First-principles data

According to r²SCAN, HfO2:Y (Pca2₁, 12.5% cation-site substitution, 3.12% of O sites vacant for charge balance) ((001) film, -2% biaxial strain, Hf28Y4O62 SQS cell, homogeneous polarization switching via the tetragonal phase) (remark: the same calculation in r2SCAN+rVV10 missed its lab check; real films switch at far lower fields) has an E_c (intrinsic, max. path slope, forward) of 9.3 MV/cm and an intrinsic coercive field for backward switching, from the steepest slope of the energy path of 3.1 MV/cm.
According to HSE, a Ga-site vacancy near the interface of Al2O3 on GaAs(001) terminated by Ga (site 3.2 Å inside GaAs from interface 1, where the upper (001) face of GaAs, terminated by cations, meets Al2O3, with 4 As nearest neighbours) (remark: one site in one model; a metastable level; includes a wider rearrangement of the stack; not converged with the cell's size; this method missed its lab check) has a thermodynamic charge-state transition energy (-1/-2) measured from the valence band top of amorphous Al2O3 of 3.89 eV and a trap level (-1/-2) below E_C of a-Al2O3 of 1.55 eV.